DFT results

compound & symmetry & case & theory & remark & isotropic hyperfine coupling constant a_iso for ¹¹⁵In [MHz] & anisotropic ¹¹⁵In hyperfine interaction constant b (A∥ = a + 2b) [MHz] \\
\hline
bixbyite In2O3 & Ia-3 & Mo on In's site next to N on O's site, charge +1, spin 1/2, on the In site with 6 O at a mean 2.19 Å, about C1 symmetry, nucleus: In with 6 O at 2.12 to 2.27 Å, 3.37 Å from the atom with the most spin & PBEsol on HSE06 geometries & not a gapped ground state in this method; the isotropic part lacks core polarization & 312 & 3.84 \\